DFT results

SevenNet-0+D3(BJ) (machine-learned potential) gives In4GaAs2Sb3 (Cm) a lowest zone-centre optic mode frequency (negative when imaginary) of 38.33 cm-1.
PET-MAD-S 1.6 (machine-learned potential) gives MgZn₄S₄Se (R3m, no. 160) a lowest zone-centre optic mode frequency (negative when imaginary) of 41.62 cm-1.
PBE+D3(BJ) predicts that TaSnS₄ (P2/m, no. 10) has a lowest zone-centre optic mode frequency (negative when imaginary) of 34.77 cm-1.
MACE-MPA-0+D3(BJ) (machine-learned potential) gives Hg₄ZnTe₅ (I4̄m2, no. 119) a lowest zone-centre optic mode frequency (negative when imaginary) of 18.00 cm-1.
MACE-MPA-0 (machine-learned potential) predicts that NiAgCu₄ (Cm, no. 8) has a lowest zone-centre optic mode frequency (negative when imaginary) of 109.1 cm-1.
EAM (force field) gives W₂Mo₅ (C2/m, no. 12) a lowest zone-centre optic mode frequency (negative when imaginary) of 98.97 cm-1.
GGA-PBE gives WGeSi (I4mm, no. 107) a lowest zone-centre optic mode frequency (negative when imaginary) of 179.1 cm-1.
MACE-MPA-0+D3(BJ) (machine-learned potential) predicts that Bi2Sb2SeSTe4 (Cm) has a lowest zone-centre optic mode frequency (negative when imaginary) of 39.81 cm-1.
PET-MAD-S 1.6+D3(BJ) (machine-learned potential) gives BiSbSeTe₂ (R3m, no. 160) a lowest zone-centre optic mode frequency (negative when imaginary) of 40.14 cm-1.
SevenNet-l3i5 (machine-learned potential) predicts that Ag2NiSn (Pmn21) has a lowest zone-centre optic mode frequency (negative when imaginary) of 60.01 cm-1.
GGA-PBE gives KGdOSe (R3m, no. 160) a lowest zone-centre optic mode frequency (negative when imaginary) of 86.75 cm-1.
PET-MAD-S 1.6 (machine-learned potential) gives Pb₅SeTe₄ (C2/m, no. 12) a lowest zone-centre optic mode frequency (negative when imaginary) of 28.12 cm-1.
SevenNet-0 (machine-learned potential) predicts that Sc₃Al₂N₅ (C2/m, no. 12) has a lowest zone-centre optic mode frequency (negative when imaginary) of -69.87 cm-1.
PET-OMat-S+D3(BJ) (machine-learned potential) gives CdZnCl₄ (P2/m, no. 10) a lowest zone-centre optic mode frequency (negative when imaginary) of 53.58 cm-1.
GGA-PBE gives MoSiC₂ (P6₃mc, no. 186) a lowest zone-centre optic mode frequency (negative when imaginary) of 70.84 cm-1.
PET-OMAD-S (machine-learned potential) gives Hf₃CN₂ (I4/mmm, no. 139) a lowest zone-centre optic mode frequency (negative when imaginary) of 125.6 cm-1.
GGA-PBEsol gives Ba3SrBi2 (Immm) a lowest zone-centre optic mode frequency (negative when imaginary) of 37.84 cm-1.
PET-OMAD-S (machine-learned potential) predicts that RhAuPb₄ (I422, no. 97) has a lowest zone-centre optic mode frequency (negative when imaginary) of 41.50 cm-1.
PET-OMAD-S (machine-learned potential) predicts that PtCuAl₄ (R3̄m, no. 166) has a lowest zone-centre optic mode frequency (negative when imaginary) of 93.06 cm-1.
PET-OMAD-S (machine-learned potential) predicts that WMoGe₂Si₂ (P4mm, no. 99) has a lowest zone-centre optic mode frequency (negative when imaginary) of 130.8 cm-1.
GGA-PBE predicts that K₆Cl₅Br (P2/m, no. 10) has a lowest zone-centre optic mode frequency (negative when imaginary) of 53.12 cm-1.
MACE-MPA-0 (machine-learned potential) predicts that Ge₂BiSbTe₅ (Cm, no. 8) has a lowest zone-centre optic mode frequency (negative when imaginary) of -73.67 cm-1.
GGA-PBEsol predicts that CdHg₄Te₅ (R3m, no. 160) has a lowest zone-centre optic mode frequency (negative when imaginary) of 16.70 cm-1.
GGA-PBEsol gives InGaSb2 (P3m1) a lowest zone-centre optic mode frequency (negative when imaginary) of 30.03 cm-1.
EAM (force field) predicts that CoNiAl₂ (I4/mmm, no. 139) has a lowest zone-centre optic mode frequency (negative when imaginary) of 166.7 cm-1.
PET-OMat-S (machine-learned potential) gives Cd4HgSSe4 (R3m) a lowest zone-centre optic mode frequency (negative when imaginary) of 20.86 cm-1.
MACE-MPA-0 (machine-learned potential) predicts that PbGeCSi (P3m1, no. 156) has a lowest zone-centre optic mode frequency (negative when imaginary) of 63.23 cm-1.
PET-OMAD-S (machine-learned potential) predicts that Pt₂GeSi (Pmn2₁, no. 31) has a lowest zone-centre optic mode frequency (negative when imaginary) of 30.58 cm-1.
MACE-MPA-0+D3(BJ) (machine-learned potential) gives BiSbSTe2 (R3m) a lowest zone-centre optic mode frequency (negative when imaginary) of 51.54 cm-1.
LDA gives HfPtSSe₃ (Pm, no. 6) a lowest zone-centre optic mode frequency (negative when imaginary) of 76.16 cm-1.
PET-OMat-S (machine-learned potential) gives Ni₂PAsS₂ (P2₁, no. 4) a lowest zone-centre optic mode frequency (negative when imaginary) of 121.0 cm-1.
MACE-MPA-0 (machine-learned potential) gives CdAl2 (Immm) (remark: doubtful: it relaxed to a cell whose proportions differ from the given one's by over 8%) a lowest zone-centre optic mode frequency (negative when imaginary) of 75.59 cm-1.